Simulation summary

We ran GGA-PBEsol on a LiCeSn₂(001) slab (Cmcm) (film thickness 6.8 Å) and found that its mean distance to the nearest neighbour is 2.832 Å, its distance between the film's outermost nuclei is 5.346 Å and its shortest distance between two atoms is 2.542 Å.

We ran GGA-PBEsol on a SnSeTe(110) slab (C2/m) (film thickness 7.6 Å) and found that its mean distance to the nearest neighbour is 2.706 Å, its distance between the film's outermost nuclei is 6.386 Å and its shortest distance between two atoms is 2.631 Å.

We ran GGA-PBEsol on a PrB₄(100) slab (P4/mbm) (film thickness 3.6 Å) and found that its mean distance to the nearest neighbour is 1.828 Å, its distance between the film's outermost nuclei is 2.545 Å and its shortest distance between two atoms is 1.536 Å.

When the (10-10) surface of Hf3Pd2In3 (P-62m) (19.3 Å film) is calculated with r²SCAN, the mean distance to the nearest neighbour is 2.790 Å, the distance between the film's outermost nuclei is 17.70 Å and the shortest distance between two atoms is 2.654 Å.

When a Ti₄CO(110) slab (I4₁md) (film thickness 9.9 Å) is calculated with r²SCAN, the mean distance to the nearest neighbour is 2.067 Å, the distance between the film's outermost nuclei is 8.901 Å and the shortest distance between two atoms is 1.979 Å.

When a RhNiCu₂(100) slab (I4̄m2) (film thickness 5.5 Å) is calculated with GGA-PBEsol, the mean distance to the nearest neighbour is 2.483 Å, the distance between the film's outermost nuclei is 3.633 Å and the shortest distance between two atoms is 2.448 Å.

When a KNO₂(001) slab (P2₁/c) (film thickness 10.1 Å) is calculated with HSE, the mean distance to the nearest neighbour is 1.619 Å, the distance between the film's outermost nuclei is 8.576 Å and the shortest distance between two atoms is 1.235 Å.

We ran r²SCAN on the (010) surface of LaFe2C2 (Fddd) (8.5 Å film) and found that its mean distance to the nearest neighbour is 2.032 Å, its distance between the film's outermost nuclei is 7.184 Å and its shortest distance between two atoms is 1.840 Å.

When an InAl₃P₃As(010) slab (Cm) (film thickness 9.9 Å) is calculated with HSE, the mean distance to the nearest neighbour is 2.377 Å, the distance between the film's outermost nuclei is 8.526 Å and the shortest distance between two atoms is 2.312 Å.

We ran GGA-PBEsol on a thin (001)-oriented layer of Pt₆Cu₅Sb (~12 Å thick, indexed on the ordered crystal's axes, outermost Cu replaced by Ag) and found that its mean distance to the nearest neighbour is 2.617 Å, its height between the outermost atoms is 11.15 Å and its distance from a replaced site to the nearest atom of the rest of the film is 2.699 Å.

When a Ta₂RuN₃(101̄0) slab (P6̄2m) (film thickness 17.7 Å) is calculated with r²SCAN, the mean distance to the nearest neighbour is 2.037 Å, the distance between the film's outermost nuclei is 16.98 Å and the shortest distance between two atoms is 1.943 Å.

When the (11-20) surface of BeHgZn2S4 (R3m) (7.5 Å film) is calculated with HSE, the mean distance to the nearest neighbour is 2.232 Å, the distance between the film's outermost nuclei is 6.765 Å and the shortest distance between two atoms is 2.015 Å.

When a thin (100)-oriented layer of Pd₄Au₅ (~8 Å thick ({110} of the parent cubic lattice), outermost Au replaced by Ag) is calculated with GGA-PBEsol, the mean distance to the nearest neighbour is 2.741 Å, the height between the outermost atoms is 7.121 Å and the distance from a replaced site to the nearest atom of the rest of the film is 2.805 Å.

When an AlSb(100) slab (P4₂/mnm) (film thickness 11.2 Å) is calculated with GGA-PBEsol, the mean distance to the nearest neighbour is 2.654 Å, the distance between the film's outermost nuclei is 7.840 Å and the shortest distance between two atoms is 2.624 Å.

When a Eu₂O₂S(112̄0) slab (P3̄m1) (film thickness 3.8 Å) is calculated with GGA-PBEsol, the mean distance to the nearest neighbour is 2.281 Å, the distance between the film's outermost nuclei is 2.022 Å and the shortest distance between two atoms is 2.151 Å.

When a (100) film of Sr2Pd2Ga (about 10 Å thick (on the ordered crystal's own axes), with Ca for the outermost Sr) is calculated with GGA-PBEsol, the mean distance to the nearest neighbour is 2.697 Å, the height between the outermost atoms is 7.880 Å and the distance from a replaced site to the nearest atom of the rest of the film is 3.000 Å.

We ran r²SCAN on an YScCr₂O₈(100) slab (I4̄m2) (film thickness 3.5 Å) and found that its mean distance to the nearest neighbour is 1.769 Å, its distance between the film's outermost nuclei is 2.563 Å and its shortest distance between two atoms is 1.647 Å.

We ran HSE on a LaYO₃(0001) slab (R3̄) (film thickness 10.2 Å) and found that its mean distance to the nearest neighbour is 2.241 Å, its distance between the film's outermost nuclei is 9.108 Å and its shortest distance between two atoms is 2.171 Å.

We ran GGA-PBEsol on a CrPdP(101̄0) slab (P6̄2m) (film thickness 5.5 Å) and found that its mean distance to the nearest neighbour is 2.366 Å, its distance between the film's outermost nuclei is 3.995 Å and its shortest distance between two atoms is 2.342 Å.

We ran r²SCAN on the (100) surface of MnPdP (P4/nmm) (9.1 Å film) and found that its mean distance to the nearest neighbour is 2.344 Å, its distance between the film's outermost nuclei is 7.998 Å and its shortest distance between two atoms is 2.318 Å.

When a SrOs₂O₆(101̄1) slab (P3̄1m) (film thickness 10.2 Å) is calculated with r²SCAN, the mean distance to the nearest neighbour is 1.935 Å, the distance between the film's outermost nuclei is 9.278 Å and the shortest distance between two atoms is 1.748 Å.

When a MgHgZnS₃(010) slab (Imm2) (film thickness 8.0 Å) is calculated with HSE, the mean distance to the nearest neighbour is 2.370 Å, the distance between the film's outermost nuclei is 6.362 Å and the shortest distance between two atoms is 2.289 Å.

We ran HSE on the (100) surface of Al6P5Sb (C2) (5.9 Å film) and found that its mean distance to the nearest neighbour is 2.365 Å, its distance between the film's outermost nuclei is 4.285 Å and its shortest distance between two atoms is 2.329 Å.

When a thin (100)-oriented layer of CaAu₂GaAl (~8 Å thick, outermost Al replaced by Mg) is calculated with GGA-PBEsol, the mean distance to the nearest neighbour is 2.675 Å, the height between the outermost atoms is 6.584 Å and the distance from a replaced site to the nearest atom of the rest of the film is 2.698 Å.

When a L12 TiAl₃(111) slab (film thickness 4.6 Å) is calculated with r²SCAN, the mean distance to the nearest neighbour is 2.723 Å, the distance between the film's outermost nuclei is 2.613 Å and the shortest distance between two atoms is 2.710 Å.

When the (11-20) surface of Ba2PdCuP2 (P-6m2) (6.2 Å film) is calculated with r²SCAN, the mean distance to the nearest neighbour is 2.587 Å, the distance between the film's outermost nuclei is 4.450 Å and the shortest distance between two atoms is 2.246 Å.

We ran r²SCAN on a TaW₄Ir₅(110) slab (P4/mmm) (film thickness 3.9 Å) and found that its mean distance to the nearest neighbour is 2.557 Å, its distance between the film's outermost nuclei is 2.466 Å and its shortest distance between two atoms is 2.517 Å.

We ran HSE on a Mg₂HgSe₃(010) slab (Cc) (film thickness 12.7 Å) and found that its mean distance to the nearest neighbour is 2.555 Å, its distance between the film's outermost nuclei is 10.90 Å and its shortest distance between two atoms is 2.505 Å.

We ran r²SCAN on a BaNi₂Ge(101̄0) slab (P6₃/mmc) (film thickness 7.1 Å) and found that its mean distance to the nearest neighbour is 2.498 Å, its distance between the film's outermost nuclei is 5.955 Å and its shortest distance between two atoms is 2.316 Å.

When a Mg₂CdN₂(110) slab (I4/mmm) (film thickness 6.6 Å) is calculated with r²SCAN, the mean distance to the nearest neighbour is 2.103 Å, the distance between the film's outermost nuclei is 5.013 Å and the shortest distance between two atoms is 2.065 Å.

We ran GGA-PBEsol on the (001) surface of NdP5 (P21/m) (5.2 Å film) and found that its mean distance to the nearest neighbour is 2.307 Å, its distance between the film's outermost nuclei is 4.817 Å and its shortest distance between two atoms is 2.210 Å.

When the (100) surface of Rh3Ni (I4/mmm) (7.4 Å film) is calculated with GGA-PBEsol, the mean distance to the nearest neighbour is 2.553 Å, the distance between the film's outermost nuclei is 5.494 Å and the shortest distance between two atoms is 2.530 Å.